Q: What does r2SCAN with spin-orbit coupling give for PbC2NH8I2Br [P1]?
A: The spin splitting at the conduction edge in r2SCAN is 244 meV, the linear coefficient of the conduction edge's spin splitting in r2SCAN is 2.22 eV Å, the share of Rashba's pattern in the conduction edge's spins in r2SCAN is 47 %, the share of the conduction edge's spins on one axis in r2SCAN is 54 %, the overall share of the conduction edge's spins on one axis in r2SCAN is 51 % and the valley splitting of the valence edge in r2SCAN is 0.000 meV.